Simulation summary

[r2SCAN+rVV10] HfN (P63/mmc, no. 194): total magnetic moment per atom = 0.0 μ_B/atom
[r²SCAN] Ag3PbSeI3 (R3m, no. 160): E_f = -0.4 eV atom⁻¹
[at 0 K, r2SCAN] KBiHf2O6 (R3, no. 146): largest linear electro-optic coefficient at constant strain = 14.84 pm/V, clamped Pockels figure of merit n³r maximised over direction = 146.7 pm/V, maximum clamped EO figure of merit n³r/εr (εr in the field direction) = 5.57 pm/V
[r2SCAN+rVV10] Ca3AsCl3 (Pm-3m, no. 221): atomic volume = 27 Å3/atom
[r²SCAN] Pb2YSbO6 (C2/c, no. 15), temperature: 300: r2SCAN-BTE phonon thermal conductivity at 300 K, maximised over all directions = 1.55 W/mK, minimum principal component of κph(300 K) from the BTE at the r²SCAN level = 1.28 W/mK, κph anisotropy ratio (max/min, 300 K, r2SCAN-BTE) = 1.21, r2SCAN-BTE orientationally averaged lattice thermal conductivity at 300 K in the isotopically pure limit = 1.41 W/mK, mean fractional phonon linewidth ⟨Γ/ω⟩ at T = 300 K from r²SCAN = 5.2 %, proportion of the phonon thermal conductivity due to interband tunnelling at 300 K in r2SCAN = 34 %
[r²SCAN] Li2PtGa2 (R-3m): atomic volume = 14 Å3/atom
[r²SCAN] CsHF2 (Immm): atomic volume = 21 Å3/atom
[r2SCAN, averaged at 300 K] KAgY2S4 (R-3m, no. 166): avg. mh* = 1.798 m0
[HSE06] HgZn(SeCN)4 (I-4, no. 82): calculated VBM–CBM gap = 3.3 eV
[PBEsol] LaZn2In4 (Cmmm, no. 65): density = 7.55 g/cm3, total DOS at the Fermi energy = 0.49 per eV per atom
[r²SCAN] Mg3GaSb3 (P2/m, no. 10): density = 4.07 g/cm3, cohesive energy per atom = 2.59 eV atom⁻¹
[r²SCAN] TiTa2Re (Fm-3m): net transport spin polarization along the majority-spin direction = 0.0 %, minimum plasma frequency over all directions = 4.49 eV, largest principal plasma frequency = 4.49 eV, ρλ = 12.3 10⁻¹⁶ Ω m², ρλ along the best axis = 12.3 10⁻¹⁶ Ω m², ρ0λ along the worst transport axis = 12.3 10⁻¹⁶ Ω m²
[a learned potential, quasi-harmonic to first order, on a structure that the potential relaxed and DFT didn't] MgIr2Ga (Fm-3m): MLIP-predicted CLTE at T = 300 K, averaged over the three axes = 8.7 10⁻⁶/K, average linear CTE (300–1000 K, MLIP) = 9.2 10⁻⁶/K, average Grüneisen parameter at 300 K from a machine-learning potential = 1.95, thermal pressure coefficient αK_T at 300 K (MLIP) = 5.29 MPa/K, lattice thermal expansion coefficient (1/a)(da/dT) at 300 K with an ML potential = 8.7 10⁻⁶/K, b-axis CTE at 300 K (ML potential) = 8.7 10⁻⁶/K
[r²SCAN] SrCu2Ga (R-3m, no. 166), wavelength: 497, thickness: 10: a* value = 8, colour coordinate b* = 8, CIE 1976 a,b chroma = 12, solar absorptance of a flat surface = 33 %, T_vis (daylight, 10 nm thick film) = 53 %, hyperbolic bandwidth = 0.47 eV
[HSE06] Li3Sr2I7 (C2/m): calculated VBM–CBM gap = 4.3 eV
[r²SCAN] cubic spinel Ge3N4: density = 6.56 g/cm3, energy relative to the most stable decomposition products = 108 meV per atom, cohesive energy per atom = 4.46 eV atom⁻¹ [experiment: density = 6.57 g/cm³ (γ, spinel)]
[r2SCAN+rVV10] Sn2SeI2 (R-3m, no. 166): density = 5.47 g/cm3, energy relative to the most stable decomposition products = 29 meV per atom, cohesive energy per atom = 2.98 eV atom⁻¹
[r²SCAN] Ta3C2S2 (P-3m1, no. 164): atomic volume = 15 Å3/atom
[r2SCAN, of the electrons alone, at long wavelengths] TlPSe2S (Immm): index of refraction = 2.513, birefringence δ = 0.300
[r²SCAN] KCo2P2 (I4/mmm, no. 139): atomic volume = 18 Å3/atom
[vdW-DF3-opt2] LaO (P4/nmm, no. 129): E_f = -3.0 eV atom⁻¹
[HSE06] Rb2HfCl6 (P-3m1, no. 164): calculated smallest valence-to-conduction band separation at the same k-point = 5.40 eV
[r²SCAN] Ca2Mg4Cd5 (Ibam, no. 72): total magnetic moment per atom = 0.0 μ_B/atom
[linear response in r2SCAN] ZrTaTc2 (Fm-3m, no. 225): electron-phonon mass enhancement parameter λ at the r2SCAN level = 0.43